Q: What does DFT-r2SCAN give for an O atom (bonded to 3 In and 1 Zn; to 3 In without the defect; 3.49 Å from the defect) at an O vacancy holding one H (charge -1; as H on metal; the missing O was bonded to 2 In and 1 Ga; nearest metals Ga at 2.0 Å, In at 2.6 Å, In at 2.9 Å, Ga at 2.9 Å and Zn at 3.3 Å) in amorphous InGaZnO4 of low density (5.53 g/cm³) (remark: such values missed their lab check; a learned potential made the glass; metals trap two of the electrons, and in HSE06 such forms are almost never as stable as charge +1)?
A: The NQCC C_Q for ¹⁷O is 2.86 MHz and the η (EFG) is 0.53.